Calculated properties

| Compound | Symmetry | Functional | Remark | Mixing enthalpy with respect to Amm2 Cd3ZnSTe3 and Amm2 Cd3ZnSSe3 [meV per atom] |
|---|---|---|---|---|
| ZnCd3STe2Se | Pm | WC | doubtful: it includes the strain energy of another functional's geometry | 17.06 |